Calculated properties

We ran DFT-r2SCAN on Pd2AuTl (P4/mmm) and found that its shear modulus is 45 GPa and its modulus of elasticity is 122 GPa. We ran r²SCAN+rVV10 on Hg3ZnF4 (P21/c) and found that its shear modulus is 18 GPa and its modulus of elasticity is 49 GPa. When BeS (R3m) is calculated with DFT-r2SCAN, the shear modulus is 60 GPa and the modulus of elasticity is 147 GPa. When RuIrTe4 (P21/c) is calculated with DFT-r2SCAN, the shear modulus is 75 GPa and the modulus of elasticity is 186 GPa. When AgRhP2O7 (P21/c) is calculated with r²SCAN+D4, the shear modulus is 47 GPa and the modulus of elasticity is 116 GPa. When OsGa2 (Fddd) is calculated with DFT-r2SCAN, the shear modulus is 108 GPa and the modulus of elasticity is 275 GPa. When HgGeTeO6 (P312) is calculated with r²SCAN+rVV10, the shear modulus is 41 GPa and the modulus of elasticity is 112 GPa. We ran DFT-r2SCAN on Nb3Mo7 (C2/m) and found that its shear modulus is 103 GPa and its modulus of elasticity is 270 GPa. When Ti2ZnSb3 (R3m) is calculated with DFT-r2SCAN, the shear modulus is 26 GPa and the modulus of elasticity is 70 GPa. When Fe2CoB (Pnma) is calculated with DFT-r2SCAN, the shear modulus is 88 GPa and the modulus of elasticity is 231 GPa. We ran r²SCAN+rVV10 on AlB (R3m) and found that its shear modulus is 82 GPa and its modulus of elasticity is 204 GPa. We ran DFT-r2SCAN on Ti16N15 (P4/mmm) and found that its shear modulus is 184 GPa and its modulus of elasticity is 452 GPa. We ran DFT-r2SCAN on TaW2Co2NiB3 (P21/c) and found that its shear modulus is 201 GPa and its modulus of elasticity is 502 GPa. When CrTi(BO3)2 (R-3) is calculated with r²SCAN+U, the shear modulus is 103 GPa and the modulus of elasticity is 263 GPa. When LaNi8P24 (Pm-3) is calculated with DFT-r2SCAN, the shear modulus is 87 GPa and the modulus of elasticity is 212 GPa. When NaReO3 (P21/m) is calculated with DFT-r2SCAN, the shear modulus is 73 GPa and the modulus of elasticity is 180 GPa. We ran r²SCAN+U on NaLi3MoO5 (P-1) and found that its shear modulus is 41 GPa and its modulus of elasticity is 100 GPa. We ran DFT-r2SCAN on K2LaSb3O10 (Pnn2) and found that its shear modulus is 55 GPa and its modulus of elasticity is 140 GPa. We ran DFT-r2SCAN on YCu (Cmcm) and found that its shear modulus is 16 GPa and its modulus of elasticity is 46 GPa. When HfMoC2 (R3m) is calculated with DFT-r2SCAN, the shear modulus is 200 GPa and the modulus of elasticity is 490 GPa. When Rb4SnGeSi2 (I-4) is calculated with r²SCAN+rVV10, the shear modulus is 10 GPa and the modulus of elasticity is 25 GPa. When Pb7GdTh7CmCl48 (P3) is calculated with r²SCAN+rVV10, the shear modulus is 8 GPa and the modulus of elasticity is 22 GPa. We ran DFT-r2SCAN on Zn3Si8N10 (P21/m) and found that its shear modulus is 62 GPa and its modulus of elasticity is 146 GPa. We ran r²SCAN+rVV10 on ZnBe3Se4 (Pm) and found that its shear modulus is 47 GPa and its modulus of elasticity is 116 GPa.